Simulation summary

RPBE on rescaled rev-vdW-DF2 geometries gives tin incorporated at one Si lattice site 4.4 Å beneath the Si-terminated (111) surface of TiSi2 (C54) (lattice constants ordered a < b < c) (remark: the same calculation in rev-vdW-DF2 missed its lab check on pure metals; the clean surface is partly reconstructed) a Sn-for-Si substitution energy vs. α-Sn(s) and Si(s) of 1.44 eV. r2SCAN+rVV10 on rescaled rev-vdW-DF2 geometries gives the H_Mo defect 5.0 Å beneath the Si-terminated surface of tetragonal MoSi2(112) (H sits at the side of the vacancy, whose formation is included) (remark: the same calculation in rev-vdW-DF2 missed its lab check on pure metals) a substitution energy (H taken from gaseous ½ H2, Mo returned to solid Mo) of 4.28 eV. r2SCAN+rVV10 on rescaled rev-vdW-DF2 geometries predicts that a single Zn dopant replacing a host atom 3.0 Å under the Mo(100) surface (remark: the same calculation in rev-vdW-DF2 missed its lab check on pure metals) has a substitution energy E_sub (Zn on the Mo site, elemental solid reference states) of 0.46 eV and a segregation energy relative to the equivalent site 4.6 Å below the surface (negative if this site is favored) of -0.42 eV. r2SCAN+rVV10 on rescaled rev-vdW-DF2 geometries gives S substituting for one Rh atom 2.2 Å beneath the stepped Rh(211) surface (structural relaxation displaces sulfur from the site) (remark: the same calculation in rev-vdW-DF2 missed its lab check on pure metals; the slab may have a lower magnetic state; metastable, as the impurity lies over 1 eV lower away from the site) an incorporation energy of S in place of Rh (vs. gaseous H2S less H2 for S, crystalline Rh for the removed atom) of 0.50 eV. RPBE on rescaled rev-vdW-DF2 geometries gives the CoSi2(110) slab with one Br atom substituted at the Co site 1.9 Å below its Co/Si-terminated surface (remark: the same calculation in rev-vdW-DF2 missed its lab check on pure metals; metastable, as the impurity lies over 1 eV lower away from the site) a substitution energy with Br referenced to HBr(g) − ½ H2(g) and Co to ferromagnetic bulk Co of 4.15 eV and a segregation energy relative to the equivalent site 3.8 Å below the surface (negative if this site is favored) of -0.41 eV. rev-vdW-DF2 gives substitutional P at the Si site 0.3 Å below the Ni/Si-terminated NiSi(111) surface (cell edges b₀ < a₀ < c₀) (remark: this method missed its lab check on pure metals) an E_form(P_Si) with respect to PH3(g) − 3/2 H2(g) and solid Si of -0.59 eV and a segregation energy relative to the equivalent site 4.9 Å below the surface (negative if this site is favored) of -0.43 eV. rev-vdW-DF2 gives Ag in place of one Ru atom in the top plane of the stepped Ru(10-15) surface (remark: this method missed its lab check on pure metals) a substitution energy E_sub (Ag on the Ru site, elemental solid reference states) of -0.34 eV and a segregation energy relative to the equivalent site 3.9 Å below the surface (negative if this site is favored) of -2.02 eV.